Calculated properties

Hg₄PoTe₃ (Pm3̄m, #221) by PBEsol -> enthalpy of formation -0.05 eV per atom
spinel GeCu₂O₄ (I4₁/amd, #141), P substituting for O, 1 in 16 by SevenNet-0 (machine-learned potential) -> energy of substitution 2.59 eV